Crystal, System, Method, Remark, O K-edge absorption onset shift relative to the same atom without the defect [eV], Change in oxygen K-edge X-ray absorption centroid energy from that of the same atom without the defect [eV]
amorphous indium gallium oxide with an atomic In:Ga ratio of 1:2, "O atom (neighbours Ga at 1.85 Å (which has 4 O), Ga at 1.87 Å (4 O), Ga at 1.91 Å (4 O); 2.35 Å from the defect) at an O vacancy (charge +2; the missing O was bonded to 4 Ga; nearest metals Ga at 2.1 Å, Ga at 2.1 Å, Ga at 2.1 Å, Ga at 2.2 Å and Ga at 3.3 Å)", LAK with a full core hole on r²SCAN geometries, such values missed their lab check; a learned potential made the glass, 0.01, 0.10
amorphous indium gallium oxide with an atomic In:Ga ratio of 2:1, "O atom (neighbours Ga at 1.79 Å (which has 4 O), In at 2.04 Å (5 O), In at 2.27 Å (4 O); 3.27 Å from the defect) at an O vacancy (charge 0; the missing O was bonded to 2 In and 1 Ga; nearest metals In at 1.7 Å, In at 1.9 Å, Ga at 2.0 Å, In at 3.6 Å and In at 3.8 Å)", r²SCAN with half a core hole, such values missed their lab check; a learned potential made the glass, -0.71, -0.04
amorphous In-Ga-Zn-O (In:Ga:Zn = 5:1:3), "O atom (of a hydroxyl; neighbours Zn at 2.02 Å (which has 4 O), Zn at 2.03 Å (4 O), Zn at 2.08 Å (4 O); H at 0.997 Å; 1.0 Å from the defect) at interstitial H (charge +1; as a hydroxyl; nearest metals Zn at 2.3 Å, Zn at 2.4 Å, Zn at 2.6 Å, In at 2.8 Å and Zn at 3.0 Å)", r²SCAN with half a core hole, such values missed their lab check; a learned potential made the glass, 2.21, 1.45
amorphous gallium zinc oxide with an atomic Ga:Zn ratio of 1:5, "O atom (neighbours Ga at 1.88 Å (which has 4 O), Zn at 1.93 Å (4 O), Zn at 2.09 Å (4 O), Zn at 2.10 Å (4 O); 1.54 Å from the defect) at an O vacancy (charge +2; the missing O was bonded to 1 Ga and 3 Zn; nearest metals Zn at 1.8 Å, Zn at 2.1 Å, Zn at 2.3 Å, Ga at 2.5 Å and Zn at 3.2 Å)", r²SCAN with a full core hole, such values missed their lab check; a learned potential made the glass, 0.31, 0.02
amorphous In-Zn oxide (In:Zn = 1:3), "O atom (of a hydroxyl; neighbours Zn at 2.02 Å (which has 4 O), Zn at 2.06 Å (4 O), In at 2.20 Å (5 O); H at 0.990 Å; 0.99 Å from the defect) at interstitial H (charge +1; as a hydroxyl; nearest metals Zn at 2.4 Å, Zn at 2.4 Å, Zn at 2.6 Å, Zn at 2.6 Å and In at 2.6 Å)", r²SCAN with half a core hole, such values missed their lab check; a learned potential made the glass, 1.88, 1.46
amorphous In-Ga-Zn oxide (In:Ga:Zn = 1:4:1), "O atom (neighbours Ga at 1.80 Å (which has 4 O), Ga at 2.03 Å (3 O), In at 2.11 Å (5 O); 3.17 Å from the defect) at an O vacancy (charge 0; the missing O was bonded to 1 In and 3 Ga; nearest metals Ga at 1.5 Å, Ga at 2.0 Å, Ga at 2.4 Å, In at 2.5 Å and Ga at 3.2 Å)", r²SCAN with a full core hole, such values missed their lab check; a learned potential made the glass, -0.85, 0.01
amorphous In-Ga-Zn-O (In:Ga:Zn = 2:1:3), "O atom (neighbours Zn at 1.86 Å (which has 3 O), In at 2.15 Å (6 O), In at 2.17 Å (6 O), In at 2.31 Å (5 O); 2.54 Å from the defect) at an O vacancy (charge 0; the missing O was bonded to 2 In, 1 Ga and 1 Zn; nearest metals Ga at 1.7 Å, In at 2.1 Å, In at 2.4 Å, Zn at 2.7 Å and Zn at 2.9 Å)", r²SCAN with half a core hole, such values missed their lab check; a learned potential made the glass; it may ionize in a larger cell, -0.23, -0.32
amorphous In-Ga-Zn-O (In:Ga:Zn = 1:1:4), "O atom (neighbours Ga at 1.96 Å (which has 4 O), Zn at 1.97 Å (4 O), Zn at 2.14 Å (4 O), Zn at 2.14 Å (4 O); 1.78 Å from the defect) at an O vacancy (charge +2; the missing O was bonded to 1 Ga and 3 Zn; nearest metals Ga at 1.8 Å, Zn at 2.0 Å, Zn at 2.3 Å, Zn at 2.5 Å and Ga at 2.9 Å)", LAK with a full core hole on r²SCAN geometries, such values missed their lab check; a learned potential made the glass, 0.25, -0.37
amorphous In-Zn oxide (In:Zn = 2:1), "O atom (of a hydroxyl; neighbours In at 2.17 Å (which has 5 O), In at 2.19 Å (6 O); H at 0.991 Å; 0.99 Å from the defect) at interstitial H (charge +1; as a hydroxyl; nearest metals In at 2.4 Å, In at 2.7 Å, In at 2.8 Å, In at 2.9 Å and In at 3.3 Å)", LAK with a full core hole on r²SCAN geometries, such values missed their lab check; a learned potential made the glass, 1.75, 0.98
non-crystalline Ga2O3, "O atom (neighbours Ga at 1.83 Å (which has 4 O), Ga at 1.85 Å (4 O), Ga at 1.86 Å (5 O); 2.79 Å from the defect) at an O vacancy (charge +2; the missing O was bonded to 2 Ga; nearest metals Ga at 2.5 Å, Ga at 2.9 Å, Ga at 3.2 Å, Ga at 3.4 Å and Ga at 3.6 Å)", r²SCAN with a full core hole, such values missed their lab check; a learned potential made the glass; includes a lasting rearrangement of the glass, 0.27, -0.23
amorphous Ga-Zn oxide (Ga:Zn = 1:1), "O atom (of a hydroxyl; neighbours Ga at 1.98 Å (which has 5 O), Zn at 1.98 Å (4 O), Zn at 2.00 Å (4 O); H at 1.019 Å; 1.02 Å from the defect) at interstitial H (charge +1; as a hydroxyl; nearest metals Zn at 2.3 Å, Ga at 2.3 Å, Zn at 2.4 Å, Ga at 2.6 Å and Ga at 2.6 Å)", LAK with a full core hole on r²SCAN geometries, such values missed their lab check; a learned potential made the glass, 1.82, 1.22
amorphous Ga-Zn oxide (Ga:Zn = 1:2), "O atom (neighbours Ga at 1.87 Å (which has 4 O), Zn at 1.96 Å (4 O), Zn at 2.03 Å (4 O), Zn at 2.12 Å (4 O); 2.69 Å from the defect) at an O vacancy (charge +2; the missing O was bonded to 1 Ga and 2 Zn; nearest metals Zn at 2.3 Å, Zn at 2.6 Å, Ga at 2.9 Å, Zn at 3.1 Å and Zn at 3.1 Å)", r²SCAN with half a core hole, such values missed their lab check; a learned potential made the glass, 0.23, 0.02
amorphous In-Ga-Zn-O (In:Ga:Zn = 2:1:1), "O atom (neighbours Ga at 1.94 Å (which has 5 O), Zn at 2.04 Å (4 O), Zn at 2.13 Å (4 O), In at 2.16 Å (4 O); 2.65 Å from the defect) at an O vacancy (charge 0; the missing O was bonded to 3 In and 1 Zn; nearest metals In at 1.8 Å, In at 2.0 Å, Zn at 2.1 Å, In at 2.6 Å and Ga at 3.3 Å)", LAK with a full core hole on r²SCAN geometries, such values missed their lab check; a learned potential made the glass, -0.48, -0.15
amorphous In-Ga-Zn oxide (In:Ga:Zn = 10:1:1), "O atom (neighbours In at 2.08 Å (which has 3 O), In at 2.12 Å (5 O), In at 2.26 Å (5 O), In at 2.52 Å (6 O); 2.87 Å from the defect) at an O vacancy (charge 0; the missing O was bonded to 4 In; nearest metals In at 1.4 Å, In at 2.1 Å, In at 2.2 Å, In at 2.5 Å and In at 3.8 Å)", LAK with a full core hole on r²SCAN geometries, such values missed their lab check; a learned potential made the glass; it may ionize in a larger cell, -0.84, -0.24
amorphous In-Ga oxide (In:Ga = 1:5), "O atom (neighbours Ga at 1.86 Å (which has 4 O), Ga at 1.91 Å (4 O), Ga at 2.03 Å (4 O); 1.69 Å from the defect) at an O vacancy (charge +2; the missing O was bonded to 3 Ga; nearest metals Ga at 2.2 Å, Ga at 2.3 Å, Ga at 2.3 Å, Ga at 3.4 Å and In at 3.4 Å)", LAK with a full core hole on r²SCAN geometries, such values missed their lab check; a learned potential made the glass, 0.33, -0.37
amorphous InGaZnO4 cooled from the melt at 270 K/ps, "O atom (of a hydroxyl; neighbours In at 2.15 Å (which has 5 O), Zn at 2.30 Å (5 O), In at 2.42 Å (5 O); H at 0.974 Å; 0.97 Å from the defect) at interstitial H (charge +1; as a hydroxyl; nearest metals Zn at 2.6 Å, In at 2.6 Å, In at 2.7 Å, Zn at 2.9 Å and Ga at 3.2 Å)", LAK with a full core hole on r²SCAN geometries, such values missed their lab check; a learned potential made the glass; includes a lasting rearrangement of the glass, 1.78, 0.61